Calculated properties

| crystal | space group | method | result |
|---|---|---|---|
| Ba5Ga4Te4S7 | Imm2 | DFT-HSE06 | calculated band gap 1.92 eV |
| rhombohedral KCu$_{4}$Sb$_{2}$ | R-3m, #166 | DFT-r2SCAN | plasma frequency 4.24 eV; rms Fermi velocity 7.69 ×10⁵ m/s; resistivity times mean free path 22.8 ×10⁻¹⁶ Ω m²; lowest plasma frequency 0.33 eV; highest plasma frequency 5.19 eV; resistivity times mean free path along best axis 15.3 ×10⁻¹⁶ Ω m² |
| monoclinic WK$_{3}$Br$_{2}$Cl$_{6}$ | C2/m, No. 12 | r2SCAN+U+rVV10 | energy above hull 104 meV/atom; density 2.99 g/cm³ |
| monoclinic La$_{2}$NiGeO$_{6}$ | C2/m, #12 | r2SCAN+U | field gradient Vzz (La) -9.85 ×10²¹ V/m²; field gradient's asymmetry (La) 0.74; quadrupole coupling size (La) 49.1 MHz; highest NQR line (La) 9.90 MHz; field gradient Vzz (Ni) 0.157 ×10²¹ V/m²; field gradient's asymmetry (Ni) 0.11 |